PbSbO2I (P21/m)
functional: PBEsol+D3(BJ)
remark: doubtful
conduction-band effective mass: 0.62 mₑ

ordered WS1.5Te0.5 (C2/m)
functional: rVV10
conduction-band effective mass: 0.59 mₑ